First-principles data

Within r²SCAN-D4//ωB97X-D3(BJ), gaseous InF2I (name: difluoroiodoindium) (remark: not checked against measurements) is found to have a vertical ionization potential of 10.58 eV, an IP_ad of 10.12 eV and an EA_ad of 2.51 eV.

gaseous SiMe(NHMe) (name: methyl(methylamido)silicon) was studied in CCSD(T)//ωB97X-D3(BJ) (remark: not checked against measurements), where its vertical ionization potential equals 8.25 eV and its IP_ad equals 7.80 eV.

gaseous SMe (name: methanethiyl radical) was studied in PBE0-D3(BJ)//ωB97X-D3(BJ) (remark: not checked against measurements), where its vertical ionization potential equals 9.18 eV, its electron affinity (vertical) equals 1.66 eV and its VDE of the anion equals 1.73 eV.

Within r²SCAN-D4//ωB97X-D3(BJ), gaseous Mg(OAc) (name: (acetato)magnesium) (remark: not checked against measurements) is found to have a vertical ionization potential of 6.94 eV, an IP_ad of 6.79 eV, an electron affinity (vertical) of 0.66 eV, an EA_ad of 0.78 eV and a VDE of the anion of 0.96 eV.

Within ωB97M-V//ωB97X-D3(BJ), gaseous VOBr (name: bromooxovanadium) (remark: not checked against measurements) is found to have a vertical ionization potential of 9.41 eV, an IP_ad of 8.84 eV, an electron affinity (vertical) of 1.59 eV, an EA_ad of 1.74 eV and a VDE of the anion of 1.87 eV.

Within B2GP-PLYP-D3(BJ)//ωB97X-D3(BJ), gaseous IO (name: iodine monoxide) (remark: not checked against measurements) is found to have a vertical ionization potential of 9.60 eV, an electron affinity (vertical) of 2.36 eV, an EA_ad of 2.43 eV and a VDE of the anion of 2.46 eV.

gaseous TiCpCl2 (name: dichloro(cyclopentadienyl)titanium) was studied in B2GP-PLYP-D3(BJ)//ωB97X-D3(BJ) (remark: not checked against measurements), where its vertical ionization potential equals 7.56 eV, its IP_ad equals 7.49 eV, its electron affinity (vertical) equals 0.98 eV, its EA_ad equals 1.33 eV and its VDE of the anion equals 1.61 eV.

gaseous SnH2(OMe)2 (name: dihydridodimethoxotin) was studied in PBE0-D3(BJ)//ωB97X-D3(BJ) (remark: not checked against measurements), where its vertical ionization potential equals 9.56 eV, its IP_ad equals 8.99 eV, its EA_ad equals 0.47 eV and its VDE of the anion equals 2.11 eV.

Within ωB97M-V//ωB97X-D3(BJ), gaseous Sn(OtBu)4 (name: tetrakis(tert-butoxo)tin) (remark: not checked against measurements) is found to have a vertical ionization potential of 9.41 eV, an AIE (cation rearranges) of 8.28 eV, an EA_ad of 0.95 eV and a VDE of the anion of 2.55 eV.

Within ωB97M-V//ωB97X-D3(BJ), gaseous AuMe(NH3) (name: ammine(methyl)gold) (remark: not checked against measurements) is found to have a vertical ionization potential of 8.34 eV and an IP_ad of 8.23 eV.

gaseous Te(OEt)2 (name: diethoxotellurium) was studied in PBE0-D3(BJ)//ωB97X-D3(BJ) (remark: not checked against measurements), where its vertical ionization potential equals 8.03 eV, its IP_ad equals 7.65 eV, its EA_ad equals 1.24 eV and its VDE of the anion equals 2.70 eV.

gaseous V(OH)2 (name: dihydroxovanadium) was studied in r²SCAN-D4//ωB97X-D3(BJ) (remark: not checked against measurements), where its vertical ionization potential equals 7.84 eV, its IP_ad equals 7.68 eV and its electron affinity (vertical) equals 0.06 eV.

gaseous SeH (name: selenium monohydride) was studied in PBE0-D3(BJ)//ωB97X-D3(BJ) (remark: not checked against measurements), where its vertical ionization potential equals 9.79 eV, its IP_ad equals 9.78 eV, its electron affinity (vertical) equals 2.08 eV and its VDE of the anion equals 2.08 eV.

Within PBE0-D3(BJ)//ωB97X-D3(BJ), gaseous WOF2 (name: difluorooxotungsten) (remark: not checked against measurements) is found to have a vertical ionization potential of 9.28 eV, an IP_ad of 9.12 eV, an electron affinity (vertical) of 1.28 eV, an EA_ad of 1.53 eV and a VDE of the anion of 1.80 eV.

Within B2GP-PLYP-D3(BJ)//ωB97X-D3(BJ), gaseous MoOClBr (name: bromochlorooxomolybdenum) (remark: not checked against measurements) is found to have a vertical ionization potential of 9.11 eV, an IP_ad of 8.86 eV, an electron affinity (vertical) of 1.98 eV, an EA_ad of 2.10 eV and a VDE of the anion of 2.14 eV.

gaseous SiF2(OEt) (name: ethoxodifluorosilicon) was studied in ωB97M-V//ωB97X-D3(BJ) (remark: not checked against measurements), where its vertical ionization potential equals 9.14 eV, its IP_ad equals 7.59 eV, its electron affinity (vertical) equals 1.25 eV, its EA_ad equals 2.18 eV and its VDE of the anion equals 3.01 eV.

Within B2GP-PLYP-D3(BJ)//ωB97X-D3(BJ), gaseous Pd(allyl)F (name: (allyl)fluoropalladium) (remark: not checked against measurements) is found to have a vertical ionization potential of 9.37 eV, an IP_ad of 9.03 eV, an electron affinity (vertical) of 0.67 eV, an EA_ad of 1.09 eV and a VDE of the anion of 1.39 eV.

Within B2GP-PLYP-D3(BJ)//ωB97X-D3(BJ), gaseous Zn(NEtMe) (name: (ethylmethylamido)zinc) (remark: not checked against measurements) is found to have a vertical ionization potential of 7.41 eV, an electron affinity (vertical) of 1.07 eV, an EA_ad of 1.31 eV and a VDE of the anion of 1.58 eV.

Within r²SCAN-D4//ωB97X-D3(BJ), gaseous SiH2(OH)2 (name: dihydroxysilane) (remark: not checked against measurements) is found to have a vertical ionization potential of 11.04 eV and an IP_ad of 10.23 eV.

gaseous PtMe3(OH) (name: hydroxotrimethylplatinum) was studied in r²SCAN-D4//ωB97X-D3(BJ) (remark: not checked against measurements), where its vertical ionization potential equals 8.44 eV, its AIE (cation rearranges) equals 7.76 eV, its electron affinity (vertical) equals 0.41 eV, its adiabatic electron affinity EA_ad (anion fragments into a weakly bound complex) equals 1.50 eV and its anion VDE (anion is a weakly bound complex of fragments) equals 2.70 eV.

Within PBE0-D3(BJ)//ωB97X-D3(BJ), gaseous ScO(OH) (name: hydroxooxoscandium) (remark: not checked against measurements) is found to have a vertical ionization potential of 9.42 eV, an IP_ad of 8.67 eV, an electron affinity (vertical) of 0.94 eV, an EA_ad of 1.04 eV and a VDE of the anion of 1.10 eV.

Within B2GP-PLYP-D3(BJ)//ωB97X-D3(BJ), gaseous 1,4-C6H4F2 (name: 1,4-difluorobenzene) is found to have a vertical ionization potential of 9.31 eV and an IP_ad of 9.03 eV.

gaseous CrI (name: chromium monoiodide) was studied in PBE0-D3(BJ)//ωB97X-D3(BJ) (remark: not checked against measurements; includes a large, rough spin-orbit shift), where its vertical ionization potential equals 7.92 eV and its IP_ad equals 7.93 eV.

Within B2GP-PLYP-D3(BJ)//ωB97X-D3(BJ), gaseous AgO (name: silver monoxide) (remark: not checked against measurements) is found to have a vertical ionization potential of 9.07 eV, an IP_ad of 8.85 eV, an electron affinity (vertical) of 1.21 eV, an EA_ad of 1.26 eV and a VDE of the anion of 1.32 eV.